{"formula": "EuC6", "sg": "P63/mmc", "xc": "DFT-PBEsol", "resistivity at 300 K [μΩ cm]": 37.0, "observed": "resistivity = 50 μΩ cm (stage-1 graphite intercalation compound, in the basal plane, 298 K)"}
{"formula": "Y3Ag3TeS8", "sg": "R-3m", "xc": "r2SCAN + spin-orbit coupling", "undoped Seebeck coefficient (900 K) [μV/K]": -130}
{"formula": "pseudowollastonite-type strontium metasilicate", "case": "inner-shell 1s electrons of O atoms, reference: IrO2, in space group 136", "xc": "DFT-r2SCAN", "binding energy from the valence band top [eV]": 528.82, "binding energy shift [eV]": -1.18, "initial state part of the shift [eV]": -3.97, "screening part of the shift [eV]": 2.79}
{"formula": "HfFeSi", "sg": "Pnma", "xc": "DFT-r2SCAN", "highest mode slope [cm-1/GPa]": 3.6, "highest mode Gruneisen parameter": 1.51, "least Gruneisen parameter of modes from 50 cm-1": 1.3, "bulk modulus [GPa]": 164}
{"formula": "åkermanite (dicalcium magnesium disilicate)", "xc": "DFT-r2SCAN", "remark": "signs depend on the cell's orientation", "second-harmonic coefficient (d14) [pm/V]": 0.07}
{"formula": "IrTe6Cl3", "sg": "R-3c", "case": "300 K", "xc": "r2SCAN+rVV10", "median speed (heat carriers along the best direction) [km/s]": 1.7, "median lifetime (heat carriers along the best direction) [ps]": 6.9}
{"formula": "Sr3Al3Ge2SbO14", "sg": "P321", "case": "at 300 K", "xc": "DFT-r2SCAN", "lattice thermal conductivity within one 100 nm grain (a) [W/(m K)]": 1.8, "lattice thermal conductivity within one 100 nm grain (b) [W/(m K)]": 1.8, "lattice thermal conductivity within one 100 nm grain (c) [W/(m K)]": 2.4}
{"formula": "ordered Hg0.5Cd0.5Te", "sg": "Cm", "case": "hole carriers", "xc": "HSE06 + spin-orbit coupling", "Seebeck coefficient at 600 K (doping 1e+18 per cm³) [μV/K]": 487, "Seebeck coefficient at 600 K (doping 1e+19 per cm³) [μV/K]": 346, "Seebeck coefficient at 600 K (doping 1e+20 per cm³) [μV/K]": 169, "Seebeck coefficient at 600 K (doping 1e+21 per cm³) [μV/K]": 52}
{"formula": "chalcopyrite-type zinc germanium phosphide", "case": "300 K", "xc": "DFT-r2SCAN", "cubic forces at classical thermal displacements percent of harmonic": 16, "four phonon percent of heat carrying phonons scattering": 9, "tunnelling percent of conductivity": 1}
{"formula": "Rb6I5", "sg": "C2/m", "xc": "r2SCAN+rVV10", "remark": "without LO-TO splitting", "top optical phonon [cm⁻¹]": 87}
{"formula": "Cs2Zn3S4", "sg": "Ibam", "case": "n-type carriers", "xc": "r2SCAN + spin-orbit coupling", "Seebeck coefficient at 600 K (doping 1e+18 per cm³) [μV/K]": -530, "Seebeck coefficient at 600 K (doping 1e+19 per cm³) [μV/K]": -334, "Seebeck coefficient at 600 K (doping 1e+20 per cm³) [μV/K]": -161, "Seebeck coefficient at 600 K (doping 1e+21 per cm³) [μV/K]": -59}
{"formula": "BaCaMgAsP", "sg": "Cmc21", "xc": "r2SCAN + spin-orbit coupling", "remark": "The undoped crystal's own electrons and holes change the coefficient by 10 μV/K or more up to 10¹⁸ per cm³ at 900 K, and the second set's often at heavier doping and lower temperature too. Those values hang on the gap, and on giving electrons and holes the same relaxation time. r2SCAN usually makes a gap too narrow. HSE06 gives these bands a gap of 1.29 eV", "undoped conductivity over relaxation time (600 K) [×10¹⁸ per Ω m s]": 0.00017, "undoped conductivity over relaxation time (900 K) [×10¹⁸ per Ω m s]": 0.0091}
{"formula": "SiSeS", "sg": "Cmmm", "case": "600 K", "xc": "r2SCAN+rVV10", "median free path (heat carriers) [nm]": 11, "median speed (heat carriers) [km/s]": 3.1, "median lifetime (heat carriers) [ps]": 3.1}
{"formula": "InCl3 (indium(III) chloride)", "sg": "C2/m", "case": "n-type carriers", "xc": "HSE06 + spin-orbit coupling", "Seebeck coefficient at 600 K (doping 1e+18 per cm³) [μV/K]": -500, "Seebeck coefficient at 600 K (doping 1e+19 per cm³) [μV/K]": -305, "Seebeck coefficient at 600 K (doping 1e+20 per cm³) [μV/K]": -133, "Seebeck coefficient at 600 K (doping 1e+21 per cm³) [μV/K]": -66}
{"formula": "Cu2MgSnTe4", "sg": "I-42m", "xc": "r2SCAN+rVV10", "mean on site force constant (Cu) [N/m]": 65, "mean on site force constant (Mg) [N/m]": 80, "mean on site force constant (Sn) [N/m]": 144, "mean on site force constant (Te) [N/m]": 115}
{"formula": "Cd4Al6O12Te", "sg": "I-43m", "xc": "DFT-r2SCAN", "highest polar longitudinal frequency [cm-1]": 889}